{"formula": "ZnNi2O4", "sg": "Fd-3m", "xc": "DFT (r2SCAN)", "formation enthalpy [eV per atom]": -1.26}
{"formula": "Nb3V3O13", "sg": "Cm", "xc": "DFT (r2SCAN)", "formation enthalpy [eV per atom]": -2.71}
{"formula": "CsK2CuO2", "sg": "I4/mmm", "xc": "DFT (r2SCAN)", "formation enthalpy [eV per atom]": -1.18}
{"formula": "CoReO4", "sg": "Cmmm", "xc": "DFT (r2SCAN)", "formation enthalpy [eV per atom]": -1.52}
{"formula": "LiH3F3(PF6)", "sg": "R3", "xc": "DFT (r2SCAN)", "formation enthalpy [eV per atom]": -2.36}
{"formula": "Ta4SiTe4", "sg": "P4/mcc", "xc": "r2SCAN+rVV10", "formation enthalpy [eV per atom]": -0.56}
{"formula": "AlCrF6", "sg": "Fm-3m", "xc": "r2SCAN+U+rVV10", "formation enthalpy [eV per atom]": -3.42}
{"formula": "BaCrF5", "sg": "C2/c", "xc": "r2SCAN+rVV10", "formation enthalpy [eV per atom]": -3.63}
{"formula": "BiPt2TeBr2", "sg": "Pmmm", "xc": "r2SCAN+rVV10", "formation enthalpy [eV per atom]": -0.41}
{"formula": "Cu3VSe4", "sg": "P-43m", "xc": "r2SCAN+rVV10", "formation enthalpy [eV per atom]": -0.55}
{"formula": "ScPd2Al", "sg": "P63/mmc", "xc": "DFT (r2SCAN)", "formation enthalpy [eV per atom]": -0.92}
{"formula": "LiReN2", "sg": "R3m", "xc": "DFT (r2SCAN)", "formation enthalpy [eV per atom]": -0.66}
{"formula": "Ce3HgN", "sg": "Pm-3m", "xc": "DFT-PBE", "formation enthalpy [eV per atom]": -0.73}
{"formula": "ZrH", "sg": "P-43n", "case": "no spin", "xc": "DFT (r2SCAN)", "formation enthalpy [eV per atom]": -0.42}
{"formula": "alpha-NaMnO2", "sg": "C2/m", "xc": "hybrid DFT (HSE06)", "formation enthalpy [eV per atom]": -1.90}
{"formula": "Lu2CuPS2", "sg": "C2", "xc": "DFT (r2SCAN)", "formation enthalpy [eV per atom]": -1.67}